Calculated properties

crystal  case  functional  remark  result
formation of W(HCOO)(OH)Cl$_4$ from WOCl$_4$ and HCOOH via gas-phase addition  -  ωB97M-V//ωB97X-D3(BJ)  not checked against measurements  reaction enthalpy at 298 K 38.3 kJ/mol; Gibbs energy of reaction at 100 °C and 1 bar 94.3 kJ/mol; Gibbs energy of reaction at 200 °C and 1 bar 109.9 kJ/mol; Gibbs energy of reaction at 300 °C and 1 bar 125.3 kJ/mol; Gibbs energy of reaction at 400 °C and 1 bar 140.5 kJ/mol
the gas-phase protolysis Ti(CH3)2Cp2 + HCOOH → Ti(HCOO)(CH3)Cp2 + CH4  -  ωB97M-V//ωB97X-D3(BJ)  this method missed its lab check on transition metals' reaction enthalpies  reaction enthalpy at 298 K -161.0 kJ/mol; Gibbs energy of reaction at 100 °C and 1 bar -151.6 kJ/mol; Gibbs energy of reaction at 200 °C and 1 bar -148.5 kJ/mol; Gibbs energy of reaction at 300 °C and 1 bar -145.3 kJ/mol; Gibbs energy of reaction at 400 °C and 1 bar -141.9 kJ/mol
gas-phase ligand exchange between Ga(C$_2$H$_5$)F$_2$ and Zn(C$_2$H$_5$)$_2$ to form Ga(C$_2$H$_5$)$_2$F and Zn(C$_2$H$_5$)F  -  PBE0-D3(BJ)//ωB97X-D3(BJ)  not checked against measurements  reaction enthalpy at 298 K -12.5 kJ/mol
the gas-phase ligand exchange GaHF2 + SiH4 → GaH2F + SiH3F  -  r²SCAN-D4//ωB97X-D3(BJ)  not checked against measurements  reaction enthalpy at 298 K -32.5 kJ/mol
gas-phase reaction Mo(CO)5 + Si(OH)(CH3)(OSiH3)2 → MoH(OSi(CH3)(OSiH3)2)(CO)5  second reactant: a molecular model of a silanol beside a methyl; surface modeled: a low-k organosilicate  ωB97M-V//ωB97X-D3(BJ)  not checked against measurements; the path may end in a higher isomer of the product  reaction enthalpy at 298 K -33.4 kJ/mol; Gibbs energy of reaction at 100 °C and 1 bar 38.9 kJ/mol; Gibbs energy of reaction at 200 °C and 1 bar 59.2 kJ/mol; Gibbs energy of reaction at 300 °C and 1 bar 79.4 kJ/mol; Gibbs energy of reaction at 400 °C and 1 bar 99.6 kJ/mol
gas-phase protolysis NbH3Cp2 + CH3OH → NbH2(CH3O)Cp2 + H2  -  ωB97M-V//ωB97X-D3(BJ)  this method missed its lab check on transition metals' reaction enthalpies  reaction enthalpy at 298 K -0.2 kJ/mol; Gibbs energy of reaction at 100 °C and 1 bar 14.1 kJ/mol; Gibbs energy of reaction at 200 °C and 1 bar 18.0 kJ/mol; Gibbs energy of reaction at 300 °C and 1 bar 21.5 kJ/mol; Gibbs energy of reaction at 400 °C and 1 bar 24.9 kJ/mol
abstraction reaction Cl + Cu(Me-amd) → HCl + Cu(CH$_3$NC(CH$_2$)NCH$_3$) (gas phase)  Me-amd: N,N'-dimethylacetamidinate  PW6B95-D3(BJ)//ωB97X-D3(BJ)  the same calculation in ωB97M-V missed its lab check on transition metals' reaction enthalpies  reaction enthalpy at 298 K -30.4 kJ/mol
gas-phase protolysis MoCp2Cl2 + HCl → MoCpCl3 + CpH  -  PW6B95-D3(BJ)//ωB97X-D3(BJ)  the same calculation in ωB97M-V missed its lab check on transition metals' reaction enthalpies  reaction enthalpy at 298 K 61.6 kJ/mol
gas-phase protonolysis Ir(acac)(CO)$_2$ + CH$_3$SH → Ir(CH$_3$S)(CO)$_2$ + Hacac  Hacac: acetylacetone (enol), acac: acetylacetonate  PBE0-D3(BJ)//ωB97X-D3(BJ)  the same calculation in ωB97M-V missed its lab check on transition metals' reaction enthalpies  reaction enthalpy at 298 K 88.9 kJ/mol
reaction of Al(CH$_3$O)Cl$_2$ with CH$_3$OH to form Al(CH$_3$O)$_2$Cl and HCl in the gas phase  -  ωB97M-V//ωB97X-D3(BJ)  -  reaction enthalpy at 298 K 19.6 kJ/mol; Gibbs energy of reaction at 100 °C and 1 bar 28.4 kJ/mol; Gibbs energy of reaction at 200 °C and 1 bar 31.2 kJ/mol; Gibbs energy of reaction at 300 °C and 1 bar 34.0 kJ/mol; Gibbs energy of reaction at 400 °C and 1 bar 36.8 kJ/mol
reaction of AlH$_2$(C$_2$H$_5$) with H$_2$ to form AlH$_3$ and C$_2$H$_6$ in the gas phase  -  PBE0-D3(BJ)//ωB97X-D3(BJ)  -  reaction enthalpy at 298 K -22.0 kJ/mol
gas-phase ligand exchange Rh(hfac)(CO)2 + BH3 → RhH(CO)2 + BH2OC(CF3)(CHC(CF3)(O))  hfac: hexafluoroacetylacetonate  ωB97M-V//ωB97X-D3(BJ)  not checked against measurements  reaction enthalpy at 298 K 3.8 kJ/mol; Gibbs energy of reaction at 100 °C and 1 bar -15.4 kJ/mol; Gibbs energy of reaction at 200 °C and 1 bar -21.1 kJ/mol; Gibbs energy of reaction at 300 °C and 1 bar -26.9 kJ/mol; Gibbs energy of reaction at 400 °C and 1 bar -32.7 kJ/mol
gas-phase abstraction Al(CH$_3$CH(CH$_3$)O)(CH$_3$)$_2$ + H → Al(CH$_3$CH(CH$_2$)O)(CH$_3$)$_2$ + H$_2$  -  PBE0-D3(BJ)//ωB97X-D3(BJ)  -  reaction enthalpy at 298 K -0.9 kJ/mol
gas-phase ligand exchange between RuHCl$_3$ and BH$_3$ to form RuH$_2$Cl$_2$ and BH$_2$Cl  -  PBE0-D3(BJ)//ωB97X-D3(BJ)  not checked against measurements; a ground state's spin is unsure  reaction enthalpy at 298 K -101.0 kJ/mol
gas-phase protolysis W((CH3)3CN)2(N(CH3)2)2 + HCOOH → W((CH3)3CN)2(N(CH3)2)(HCOO) + HN(CH3)2  -  PBE0-D3(BJ)//ωB97X-D3(BJ)  the same calculation in ωB97M-V missed its lab check on transition metals' reaction enthalpies  reaction enthalpy at 298 K -31.3 kJ/mol
the gas-phase protolysis MoOCl3 + CH3CH(CH3)OH → MoO(CH3CH(CH3)O)Cl2 + HCl  -  PW6B95-D3(BJ)//ωB97X-D3(BJ)  the same calculation in ωB97M-V missed its lab check on transition metals' reaction enthalpies  reaction enthalpy at 298 K -9.7 kJ/mol